LaYAl2O6 (R32, #155), -1.6% isotropic strain within the (0001) plane
functional: MACE-MPA-0 (machine-learned potential)
volume: 10.6 Å³ per atom